{"formula": "Ag5Au7", "sg": "C2/m", "xc": "r2SCAN", "nearest neighbours (Au–Au) [Å]": 2.88, "nearest neighbours (Ag–Au) [Å]": 2.89}
{"formula": "KY(SeO4)2", "sg": "C2/m", "xc": "r2SCAN", "mean electron mass [electron masses]": 0.66}